Computed values

According to DFT-PBE, Cs4SnTe2S2 [No. 35] (remark: doubtful: it includes the strain energy of another functional's geometry) has a mixing energy relative to Cs4SnS4 and Cs4SnTe4 in the P-43m structure of 19.36 meV per atom. At the DFT-PBE level, Cs4SnTeS3 [No. 160] (remark: doubtful: it includes the strain energy of another functional's geometry) shows a mixing energy relative to Cs4SnS4 and Cs4SnTe4 in the P-43m structure of 16.88 meV per atom.